N2H8SnCl6 (space group Fm-3m) | r2SCAN+rVV10 | average Bader volume of N 15.9 Å3 | average Bader volume of H 3.0 Å3 | average Bader volume of Sn 12.1 Å3 | average Bader volume of Cl 31.0 Å3
IrNi9Ta2 (space group P-1) | r²SCAN | average Bader volume of Ta 12.4 Å3 | average Bader volume of Ni 11.3 Å3 | average Bader volume of Ir 16.7 Å3
PdNiV (space group Imm2) | r²SCAN | average Bader volume of V 9.8 Å3 | average Bader volume of Ni 12.3 Å3 | average Bader volume of Pd 16.2 Å3
Cs3KCr2Br9 (space group P-3m1) | r2SCAN+U+rVV10 | average Bader volume of Cs 39.0 Å3 | average Bader volume of K 18.9 Å3 | average Bader volume of Cr 11.3 Å3 | average Bader volume of Br 37.2 Å3
Ni9TaSb2 (space group P4/mmm) | r²SCAN | average Bader volume of Ta 12.4 Å3 | average Bader volume of Ni 11.5 Å3 | average Bader volume of Sb 16.6 Å3
GaCuRuMg (space group F-43m) | r²SCAN | average Bader volume of Mg 5.0 Å3 | average Bader volume of Ru 21.4 Å3 | average Bader volume of Cu 14.8 Å3 | average Bader volume of Ga 13.9 Å3
Br3AsF6 (space group P-1) | r2SCAN+rVV10 | average Bader volume of As 5.0 Å3 | average Bader volume of Br 29.8 Å3 | average Bader volume of F 14.7 Å3
IrLiRb2F6 (space group Fm-3m) | r²SCAN | average Bader volume of Rb 21.7 Å3 | average Bader volume of Li 3.2 Å3 | average Bader volume of Ir 13.3 Å3 | average Bader volume of F 13.4 Å3
CaMg2Cu3 (space group P63/mmc) | r²SCAN | average Bader volume of Ca 13.8 Å3 | average Bader volume of Mg 7.4 Å3 | average Bader volume of Cu 26.4 Å3
GaCl2F (space group Pnna) | r2SCAN+rVV10 | average Bader volume of Ga 10.4 Å3 | average Bader volume of Cl 33.9 Å3 | average Bader volume of F 14.9 Å3
BiLaSe (space group P4/nmm) | r2SCAN+rVV10 | average Bader volume of La 22.6 Å3 | average Bader volume of Bi 32.4 Å3 | average Bader volume of Se 32.9 Å3
Sn2MgY (space group I-42m) | r²SCAN | average Bader volume of Y 17.5 Å3 | average Bader volume of Mg 8.0 Å3 | average Bader volume of Sn 37.3 Å3